{"formula": "ordered In0.5Ga0.5BAs2", "sg": "P1, #1", "case": "(010) facet, 7.4 Å thick", "xc": "HISS", "calculated smallest direct gap [eV]": 1.738}
{"formula": "TaWMo", "sg": "Fmm2, #42", "xc": "r2SCAN+rVV10", "density of states within about 0.2 eV of the Fermi level [states/eV per atom]": 0.465, "mean Fermi velocity [10⁵ m/s]": 7.542}
{"formula": "BaAg2IrF8", "sg": "P2/m", "case": "neutral F vacancy (2-fold site), 36-atom cell", "xc": "r2SCAN+D3(BJ)-ATM", "spin polarisation near the Fermi level [%]": -55.41, "net spin moment of the cell [μB]": 1.997, "largest spin moment on one atom [μB]": 0.548}
{"formula": "zircon-type gadolinium vanadate", "case": "substitutional selenium impurity at the oxygen site, 1 out of 24", "xc": "HSE", "calculated widest gap near the Fermi level [eV]": 3.114, "calculated gap between filled and empty levels [eV]": 3.114, "net spin moment of the cell [μB]": 42, "largest spin moment on one atom [μB]": 6.953}
{"formula": "Zr3Nb3Sn2Pb", "sg": "P-62m, #189", "xc": "GGA-PBEsol", "density of states within about 0.4 eV of the Fermi level [states/eV per atom]": 0.987}
{"formula": "Sn3Ge4S3Te4", "sg": "Cm, #8", "case": "neutral vacancy on the germanium sublattice (site 1 of 4), supercell size: 42 atoms, reference: pure elements", "xc": "PET-OMat-S (machine-learned potential)", "defect formation energy [eV]": 0.07}
{"formula": "TiNi5", "sg": "Cmmm, #65", "case": "(010) facet, 10.5 Å thick", "xc": "LDA", "calculated band gap [eV]": 0.00}
{"formula": "ordered MgSe0.5Te0.5", "sg": "R-3m, #166", "case": "(11-20) facet, 6.0 Å thick", "xc": "SCAN", "ionization potential [eV]": 4.66}
{"formula": "SrAuF4", "sg": "I4/mcm, #140", "case": "neutral vacancy on the strontium sublattice, 24 atoms per supercell", "xc": "r2SCAN+SOC", "density of states within about 0.4 eV of the Fermi level [states/eV per atom]": 0.456}
{"formula": "Sr2IrN2", "sg": "I4/mmm, #139", "case": "(001) facet, 12.4 Å thick", "xc": "r2SCAN+SOC", "surface energy [J/m²]": 0.76}
{"formula": "Ba3ZnN2O", "sg": "P4/mmm, #123", "case": "substitutional silicon impurity at the nitrogen site, 1 out of 8", "xc": "LDA", "remark": "doubtful: the moment doesn't fit the electron count, so bands are partly filled on this k-mesh", "net spin moment of the cell [μB]": 0.589, "largest spin moment on one atom [μB]": 0.261}
{"formula": "ScPd2Ag", "sg": "P4/mmm, #123", "case": "neutral palladium on the silver site, supercell size: 32 atoms, reference: pure elements", "xc": "GGA-PBEsol", "defect formation energy [eV]": -1.25}
{"formula": "strontium trisulfide", "sg": "Aea2, #41", "case": "(010) facet, 4.0 Å thick", "xc": "GGA-PBEsol", "surface energy [J/m²]": 0.33}
{"formula": "Ta3RuSe8", "sg": "Cm, #8", "case": "neutral native tantalum interstitial, supercell size: 24 atoms, reference: pure elements", "xc": "rVV10", "remark": "doubtful: it relaxed to a cell whose proportions differ from the given one's by over 8%", "defect formation energy [eV]": 0.57}
{"formula": "ordered PbZr0.5Ti0.5O3", "sg": "R3m, #160", "case": "substitutional tantalum impurity at the titanium site, 1 out of 4", "xc": "r²SCAN", "substitution energy [eV]": 1.29}
{"formula": "KBaHgSb", "sg": "F-43m", "xc": "N12-SX", "calculated smallest direct gap [eV]": 1.623}
{"formula": "Cs3RbBr4", "sg": "Cmmm", "xc": "HSE", "calculated widest gap near the Fermi level [eV]": 5.381, "calculated gap between filled and empty levels [eV]": 5.381}
{"formula": "TaMn2S6", "sg": "C2/m, #12", "xc": "HSE", "density of states within about 0.2 eV of the Fermi level [states/eV per atom]": 0.201, "spin polarisation near the Fermi level [%]": 70.12, "largest spin moment on one atom [μB]": 3.562}
{"formula": "ordered GeSe0.25Te0.75", "sg": "Pm, #6", "case": "neutral selenium on the tellurium site (site 1 of 2), supercell size: 32 atoms, reference: pure elements", "xc": "WC", "remark": "doubtful: it includes the strain energy of another functional's geometry", "defect formation energy [eV]": -0.27}
{"formula": "CaCo2P2", "sg": "I4/mmm, #139", "case": "(100) facet, 7.6 Å thick", "xc": "r2SCAN+rVV10", "density of states within about 0.2 eV of the Fermi level [states/eV per atom]": 0.480, "largest spin moment on one atom [μB]": 0.000}
{"formula": "ZrNiSi", "sg": "P4/nmm, #129", "case": "(001) facet, 12.7 Å thick", "xc": "GGA-PBEsol", "calculated band gap [eV]": 0.00}
{"formula": "MoVTe4", "sg": "Cm", "case": "sheet, 3 layers", "xc": "r2SCAN+D3(BJ)", "mean distance to the nearest neighbour [Å]": 2.693, "height between the outermost atoms [Å]": 17.26, "mean spacing of the layers [Å]": 6.623}
{"formula": "MgHg2Te3", "sg": "P3m1", "case": "Bi substituting for Te (site 3 of 6), 1 in 18", "xc": "r2SCAN+D3(BJ)", "substitution energy [eV]": 1.62}
{"formula": "Ta7Ni6", "sg": "R-3m, #166", "case": "substitutional niobium impurity at the tantalum site (15-fold site), 1 out of 28", "xc": "r²SCAN", "lattice constant a [Å]": 4.895, "lattice constant c [Å]": 26.79, "mean distance from the doped site to its 15 nearest neighbours [Å]": 2.921, "change in volume per atom [%]": 0.031}